Simulation summary

According to WC, the (111) surface plane of face-centered cubic rhodium (8.9 Å film) has a density of states within about 0.2 eV of the Fermi level of 1.621 states/eV per atom.

According to r2SCAN, cubic tantalum carbide has a density of states within about 0.2 eV of the Fermi level of 0.298 states/eV per atom and a mean Fermi velocity of 10.12 10⁵ m/s.

At the LDA level, the (001) surface plane of orthorhombic Sn<sub>2</sub>CuAu (space group Pnnm) (4.3 Å film) shows a density of states within about 0.2 eV of the Fermi level of 0.561 states/eV per atom.

According to LDA, a nanosheet of trigonal zirconium ditelluride (ZrTe<sub>2</sub>) (space group P-3m1) (3 layers) has a density of states within about 0.2 eV of the Fermi level of 0.336 states/eV per atom.

At the WC level, a (110)-oriented film of Ni<sub>2</sub>Mn (about 8 Å thick, with Fe for the outermost Ni) shows a density of states within about 0.2 eV of the Fermi level of 1.168 states/eV per atom, a spin polarisation near the Fermi level of -42.00 % and a largest spin moment on one atom of 3.637 μB.

At the optB88-vdW level, the (100) surface of Nb2C (space group Pnma) (16.3 Å film) shows a density of states within about 0.2 eV of the Fermi level of 0.583 states/eV per atom.

According to vdW-DF2, the (010) surface plane of orthorhombic NbTiSi<sub>2</sub> (space group Immm) (6.7 Å film) has a density of states within about 0.2 eV of the Fermi level of 0.756 states/eV per atom.

At the PBEsol level, the (110) surface of rock-salt TiN (space group Fm-3m) (7.5 Å film) shows a density of states within about 0.2 eV of the Fermi level of 0.495 states/eV per atom.

At the PBE+D3(BJ) level, a nanosheet of monoclinic WNbS<sub>3</sub>Se (space group C2/m) (2 layers) shows a density of states within about 0.2 eV of the Fermi level of 0.553 states/eV per atom.

At the PBE level, a (001)-oriented film of hafnium digermanide (HfGe<sub>2</sub>) (about 9 Å thick, with Zr for the outermost Hf) shows a density of states within about 0.2 eV of the Fermi level of 0.324 states/eV per atom.

According to r2SCAN, a (110)-oriented film of Al<sub>2</sub>NiCo (about 10 Å thick, with Cu for the outermost Al) has a density of states within about 0.2 eV of the Fermi level of 0.524 states/eV per atom, a spin polarisation near the Fermi level of -18.54 % and a largest spin moment on one atom of 1.758 μB.

According to PBEsol, the (100) surface of MoAs2 (space group C2/m) (4.0 Å film) has a density of states within about 0.2 eV of the Fermi level of 0.669 states/eV per atom.